Computed values

* Mn₂Ir₃Au₃ (space group P4̄m2, tetragonal): MACE-MPA-0 (machine-learned potential) elastic constant C44 77.52 GPa
* Ti5NbN6 (space group P-3m1): SevenNet-0 (machine-learned potential) elastic constant C44 183.6 GPa, Poisson's ratio (Hill average) 0.309, longitudinal speed of sound in a polycrystal 8.715 km/s, transverse speed of sound in a polycrystal 4.585 km/s, elastic Debye temperature 711.8 K